When SrAs2O6 (space group P-31m) is calculated with DFT (r2SCAN), the hole effective mass in the ab plane is 6.7 m₀ and the hole effective mass along the c axis is 6.2 m₀. When (H3O)2C2O2N8 (space group C2/m) is calculated with r2SCAN+rVV10, the effective mass of holes at 2° to the a-axis is 2.4 m₀, the hole effective mass at 2° from the normal to the ab plane is 4.4 m₀ and the b-axis hole effective mass is 15 m₀. We ran DFT (r2SCAN) on Pa2LiKS5 (space group I4/mcm) and found that its hole effective mass in the ab plane is 3.0 m₀. We ran DFT (r2SCAN) on K2Cr2O7 (space group C2/c) and found that its b-axis hole effective mass is 9.3 m₀, its hole effective mass along the c axis is 16 m₀ and its hole effective mass along a is 46 m₀. When CaBiMnO5 (space group P21/c) is calculated with r2SCAN+U, the hole effective mass at 5° from the c axis is 2.4 m₀, the b-axis hole effective mass is 2.9 m₀ and the effective mass of holes at 5° to the bc-plane normal is 31 m₀. We ran r2SCAN+U on Na4ZnFeO6 (space group C2) and found that its effective mass of holes at 8° to the a-axis is 15 m₀ and its hole effective mass at 8° from the normal to the ab plane is 45 m₀. We ran r2SCAN+rVV10 on IrAsBr2 (space group P3m1) and found that its hole effective mass in the ab plane is 1.5 m₀ and its hole effective mass along the c axis is 2.1 m₀. When CoFe3Cr2P6O24 (space group R3) is calculated with r2SCAN+U, the hole effective mass in the ab plane is 7.1 m₀ and the hole effective mass along the c axis is 7.7 m₀. We ran r2SCAN+rVV10 on ScDy3Rb4Se8 (space group R-3m) and found that its hole effective mass in the ab plane is 0.48 m₀ and its hole effective mass along the c axis is 3.5 m₀. We ran DFT (r2SCAN) on LuGeO3Cl (space group C2/m) and found that its hole effective mass along [101] is 1.9 m₀, its b-axis hole effective mass is 2.1 m₀ and its hole effective mass along [10−1] is 7.7 m₀. When NaCu2HfCl8 (space group P-1) is calculated with r2SCAN+rVV10, the hole effective mass at 3° from the c axis is 1.1 m₀ and the hole mass mh at 13° off the b-axis is 24 m₀. We ran DFT (r2SCAN) on monoclinic Ga2CaO4 and found that its effective mass of holes in a direction inclined at 23° to [101] is 19 m₀ and its b-axis hole effective mass is 40 m₀. When MoVSe4 (space group P-6m2) is calculated with r2SCAN+rVV10, the hole effective mass in the ab plane is 1.1 m₀ and the hole effective mass along the c axis is 1.9 m₀. We ran r2SCAN+rVV10 on C6H8Cl4N4Pt (space group C2/c) and found that its effective mass of holes in a direction inclined at 4° to [101] is 7.7 m₀, its b-axis hole effective mass is 30 m₀ and its effective mass of holes at 23° to the a-axis is 44 m₀. When BiScO3 (space group R3m) is calculated with DFT (r2SCAN), the hole effective mass in the ab plane is 1.4 m₀ and the hole effective mass along the c axis is 2.9 m₀. We ran r2SCAN+U+rVV10 on Mn3SnCl8 (space group R-3m) and found that its hole effective mass in the ab plane is 2.0 m₀ and its hole effective mass along the c axis is 13 m₀. When CuK2RbCs2Sb2 (space group R-3m) is calculated with r2SCAN+rVV10, the hole effective mass in the ab plane is 4.0 m₀ and the hole effective mass along the c axis is 1.7 m₀. We ran DFT (r2SCAN) on RbHB2P2O9 (space group P21/c) and found that its effective mass of holes at 2° to the a-axis is 9.8 m₀. We ran r2SCAN+rVV10 on CaSr2Te3 (space group Immm) and found that its b-axis hole effective mass is 0.61 m₀, its hole effective mass along a is 0.66 m₀ and its hole effective mass along the c axis is 0.66 m₀. When LiCaAcSe3 (space group P21/m) is calculated with r2SCAN+rVV10, the effective mass of holes in a direction inclined at 5° to [101] is 0.53 m₀, the effective mass of holes in a direction inclined at 8° to [10−1] is 1.2 m₀ and the b-axis hole effective mass is 2.9 m₀. When TiO5Se (space group C2/c) is calculated with DFT (r2SCAN), the effective mass of holes in a direction inclined at 13° to [101] is 3.9 m₀, the b-axis hole effective mass is 7.8 m₀ and the effective mass of holes in a direction inclined at 20° to [10−1] is 34 m₀. We ran DFT (r2SCAN) on PbMgCr2O8 (space group P-3m1) and found that its hole effective mass in the ab plane is 1.6 m₀ and its hole effective mass along the c axis is 15 m₀. We ran DFT (r2SCAN) on Ca2N2Se (space group P-1) and found that its effective mass of holes in a direction inclined at 14° to [10−1] is 1.3 m₀, its effective mass of holes in a direction inclined at 21° to [1−11] is 1.7 m₀ and its hole mass mh at 19° off the b-axis is 5.4 m₀. We ran DFT (r2SCAN) on Rb2Zn3P4O14 (space group P21) and found that its effective mass of holes in a direction inclined at 5° to [10−1] is 33 m₀ and its b-axis hole effective mass is 36 m₀.